DFT results

crystal	space group	case	functional	remark	result
a free-standing (110) film of 3 cation layers cut from non-polar orthorhombic (Pbcn) HfO2	-	indexed on a 4.9 × 5.7 × 5.2 Å cell, bare	r2SCAN+rVV10	the same calculation in HSE06 missed its lab check; the k-mesh can miss a band edge	ionisation energy (from the bulk band edge, mean of both faces) 7.09 eV
gas-phase ion-pair formation e⁻ + nBuNH2 → NH2CH2CH2⁺ (rearranged) + C2H5⁻ + e⁻	-	parent molecule: butylamine	B2GP-PLYP-D3(BJ)//ωB97X-D3(BJ)	not checked against measurements	thermochemical threshold energy at 0 K 9.17 eV
beta-Si3N4	P63/m	Ge substituting for N, N site type: 3 × Si at mean 1.73 Å, spin polarization 1 μB at q = 0 and 0 μB at q = -1, metastable minimum used for q = -1	HSE06 + one-dimensional multiphonon theory	one charge is never the lowest (negative U); depends on where the coupling is taken; such values missed their lab check badly, and real capture can be far faster	direct multiphonon capture cross-section at 300 K (electron capture at charge 0) 7e-19 cm²; direct multiphonon capture cross-section at 150 K (electron capture at charge 0) 7.9e-19 cm²; direct multiphonon capture cross-section at 450 K (electron capture at charge 0) 8.4e-19 cm²; direct multiphonon capture coefficient at 300 K (electron capture at charge 0) 9.7e-12 cm³/s; activation energy of the capture cross-section near 300 K (electron capture at charge 0) 0.00 eV
polar orthorhombic (Pca21) ZrO2 with Sr on 3.12% of the cation sites and compensating vacancies on 1.56% of the O sites	-	(111) film at -1% biaxial strain, one quasi-random Zr31SrO63 cell, uniform polarization reversal through the tetragonal structure	DFT (PBEsol)	the same calculation in r2SCAN+rVV10 missed its lab check; real films switch at far lower fields	intrinsic coercive field from the path's steepest slope (forward) 8.0 MV/cm; intrinsic coercive field from the path's steepest slope (backward) 4.9 MV/cm
ZnTe	F-43m	ISF lying in the (111) plane, normal strain of +3% across the plane (positive = tensile), σ_⊥ held at the resulting value and its work included, one per 51 Å in a periodic cell	TASK on r2SCAN geometries	not checked against measurements; a shift away from the gap comes only from the repetition	theoretical band gap narrowing 0.000 eV; valence band edge relative to the perfect crystal's 0.006 eV; conduction band edge relative to the perfect crystal's 0.006 eV
an isolated pair of neutral Ca and Cr atoms	-	lowest electronic state found, relative to the separate atoms	scalar-relativistic r2SCAN	not checked against measurements	interaction energy (1.1 Å apart) 45.15 eV; interaction energy (1.2 Å apart) 29.15 eV; interaction energy (1.3 Å apart) 18.78 eV; interaction energy (1.4 Å apart) 12.15 eV; interaction energy (1.5 Å apart) 8.037 eV; interaction energy (1.6 Å apart) 5.530 eV
otherwise clean Si(001)-(2×1) surface	-	reaction PH* → P* + H* (decomposition of an adsorbed fragment; the group's H moves to a surface Si atom that is two bonds from its site) bridging the two atoms of one dimer (Si and Si), 2.36 nm² surface cell	RPBE//r2SCAN+rVV10	not checked against measurements; the path was followed in a higher electronic state	reaction energy 0.11 eV
bare Cu(111)	-	reaction Hf(NMe2)4 → C8H23HfN4* + H* (by C-H scission; Hf(NMe2)4 = tetrakis(dimethylamido)hafnium) at a full inhibitor layer of methanesulfonic acid (bound by MeSO3H → CH3SO3* + ½ H2; 5.4 per nm²), less one molecule per cell,, 1.48 nm² cell	rev-vdW-DF2//r2SCAN+rVV10	not checked against measurements; an unconfirmed saddle; the inhibitors move aside, over an unknown barrier; the reference layer relaxed to a lower form	transition-state energy (relative to the separated reactants) -0.65 eV; activation barrier (from the adsorbed state) 0.44 eV
the gas-phase dissociative ionization e⁻ + NbCl4(NCO) → NbCl4 + NCO⁺ + 2 e⁻	-	-	ωB97M-V//ωB97X-D3(BJ)	not checked against measurements	thermochemical threshold energy at 0 K 14.64 eV
YSi	Cmcm	N interstitial defect	DFT (PBEsol)	not checked against measurements	formation energy relative to that of N's most stable site (extreme Y-rich limit, where a native defect costs no energy) 0.56 eV; formation energy relative to that of N's most stable site (extreme Si-rich limit, where a native defect costs no energy) 0.00 eV; formation energy relative to that of N's most stable site (chemical potentials midway between their two extremes) 0.00 eV
H2S/WC(0001) (W-terminated, clean)	-	non-dissociative adsorption, θ = 1.14 nm⁻²	RPBE	at best metastable, as a reacted form is lower in r2SCAN+rVV10	shortest bond from adsorbate S to surface W 2.49 Å
rutile TiO2 with 2 Al for Ti and 1 O vacancy in 8 formula units	-	lowest arrangement found, (110) film strained 50% of the way to the lattice of IrO2, space group Cm, the ideal rutile cell's axes a ≤ b	PBEsol on r2SCAN+rVV10 geometries	not checked against measurements	mean Born effective charge of O along a -2.57 e; mean Born effective charge of O along b -2.57 e; mean Born effective charge of O along c -2.95 e
interstitial molecular O2 in amorphous indium gallium oxide (In:Ga = 1:2)	-	next to a void, where at charge 0 it settles as triplet-state O2, both O atoms lacking metal bonds, Fermi level at the bottom of the conduction band, O2 gas as the reference state	DD-PBE0	a learned potential made the glass; not checked against measurements, and a related check on crystals missed; without dispersion; one site in one model	formation energy (charge 0) 1.92 eV; formation energy (charge -1) 0.00 eV; formation energy (charge -2) -1.04 eV
cristobalite-like GeSe2	I-42d	P substituting for Ge, chemical potentials referenced to the elemental phases	rev-vdW-DF2 with HSE06 band edges	not checked against measurements	formation energy with Fermi level in mid gap 1.11 eV; most stable charge with Fermi level in mid gap 1 e
low quartz (SiO2)	-	B–C complex (B_Si–C_Si), charge 0, spin 1/2, about C1 symmetry, nucleus: C with 3 O at 1.20 to 1.34 Å, part of the defect, 2.6 Å from the atom with the most spin	HSE06 hybrid DFT	-	isotropic ¹³C hyperfine coupling a -0.18 MHz; axial ¹³C hyperfine coupling b (A∥ = a + 2b) 0.97 MHz; net spin on the atom (in its Voronoi cell) 0.000 electrons
extra Rh atom in hydrogenated amorphous silicon carbide (SiC:H) with 42% H	-	lowest-energy site per supercell, averaged over supercells	r2SCAN meta-GGA	not checked against measurements; the glass is a bond-switching model; charge or spin leaves the guest in some cells	transition level above valence band (+1/0) 0.93 eV; transition level above valence band (0/-1) 1.38 eV
polar orthorhombic Hf0.5Zr0.5O2 (space group 29) with cation-site Ba at 3.12% and compensating O vacancies on 1.56% of the O sublattice	-	zero stress, one Zr16Hf15BaO63 SQS supercell, best unconstrained minimum-energy path found for switching 32 f.u.	DFT-LDA	not checked against measurements	switching barrier 50.8 meV per formula unit
the aqueous cleavage of the Si-O bond of Si(OH)3-OSi(OH)3 (a cluster model of SiO2) by water	-	1 further explicit water, in pure water, associative path	DLPNO-CCSD(T)/CBS//B3LYP-D4 plus ωB97M-V/SMD solvation	this method missed its lab check	Gibbs energy of the reactant complex relative to the separated reactants (25 °C) 5.4 kJ/mol; Gibbs energy of the first transition state relative to the separated reactants (Si-O forms, 25 °C) 64.4 kJ/mol; Gibbs energy of the intermediate relative to the separated reactants (adduct, 25 °C) 64.7 kJ/mol; Gibbs energy of the second transition state relative to the separated reactants (Si-O breaks and 2 H transfers, 25 °C) 117.2 kJ/mol; Gibbs energy of the product complex relative to the separated reactants (25 °C) 24.3 kJ/mol
the aqueous cleavage of the Si-O bond of SiF2-O in the ring SiF2O(SiH2O)4 (a cluster model of SiO2) by acid hydrolysis with H3O⁺	-	3 further explicit waters, etchant at 1 mol/L, associative path	ωB97M-V/C-PCM//B3LYP-D4	this method missed its lab check; the change with temperature is unreliable; probably too high, as the hydronium must stay beside the bond	log10 of the Eyring rate per bond in s⁻¹ (80 °C, 1 mol/L of etchant) -2.5; log10 of the Eyring rate per bond in s⁻¹ (160 °C, 1 mol/L of etchant) -1.7
monoclinic (P21/c) HfO2 with Y on 6.25% and Ce on 3.12% of cation sites and compensating vacancies on 1.56% of O sites	-	unstressed, disorder represented by a single Hf29Y2CeO63 quasirandom cell	HSE06 on r2SCAN+rVV10 geometries	not checked against measurements	energy relative to the polar Pca21 phase -48.3 meV per formula unit
Si vacancy with added H near the interface of SiO2 on the polar faces of 4H-SiC	-	in the 4H-SiC, 3.2 Å away from interface 1 with SiO2, Si face (0001)	HSE06 hybrid DFT	one site in one model	net spin moment (charge state -2) 1 μB; length of the H atom's shortest bond, to C (charge state -2) 1.101 Å; intrinsic atomic orbital (IAO) charge of the H atom (charge state -2) 0.23 e; largest Hirshfeld spin of one atom, on C (charge state -2) 0.53 μB
additional rhodium atom in the amorphous Si3N4 matrix	-	+2 charge state, Fermi level at the middle of the gap, averaged over supercells using the most stable site in each	PBEsol on r2SCAN geometries	not checked against measurements; a learned potential made the glass; the guest binds to a flaw of the glass in some cells	solution energy (against bulk Rh) 3.34 eV; solution energy (against a free Rh atom) -3.34 eV
4H-SiC	P63mc	F on C's site, 4H polytype, charge 0, spin 1/2, on the quasi-cubic site of C, about Cs symmetry, nucleus: Si with 4 C at 1.87 to 1.89 Å, 3.33 Å from the atom with the most spin	PBEsol on HSE06 geometries	the isotropic part lacks core polarization	isotropic ²⁹Si hyperfine coupling a -36.9 MHz; axial ²⁹Si hyperfine coupling b (A∥ = a + 2b) -3.38 MHz
amorphous InGaZnO4 of low density (4.75 g/cm³)	-	nearest metal to an H on metal at interstitial H (charge -1)	LAK on r2SCAN geometries	such values missed their lab check, which had only other elements; a learned potential made the glass; some sites aren't minima in HSE06; some sites include a lasting rearrangement of the glass; most sites probably have a lower form	size of the quadrupole coupling C_Q of ¹¹⁵In (mean over 10 sites where that is In) 314 MHz; size of the quadrupole coupling C_Q of ¹¹⁵In (lowest of 10 sites where that is In) 74 MHz; size of the quadrupole coupling C_Q of ¹¹⁵In (highest of 10 sites where that is In) 462 MHz; scatter (1σ) of the size of the quadrupole coupling C_Q of ¹¹⁵In (over 10 sites where that is In) 140 MHz; size of the quadrupole coupling C_Q of ¹¹⁵In (mean over the 6 sites where it's bonded to 4 O and 1 H) 352 MHz; size of the quadrupole coupling C_Q of ¹¹⁵In (mean over the 3 sites where it's bonded to 5 O and 1 H) 202 MHz